Simulation summary

| compound | space group | case | method | result |
|---|---|---|---|---|
| Ag₄Cu₃ | I4mm | neutral Ag vacancy (next to 8 Ag and 5 Cu), supercell of 35 atoms | HSE03 | DOS within ~0.4 eV of EF 0.242 states/eV per atom |
| CaLa2HfO6 | P21/c | - | SCAN+rVV10 | calculated max. energy gap near EF 5.027 eV; calculated E_gap (HOMO-LUMO) 5.027 eV |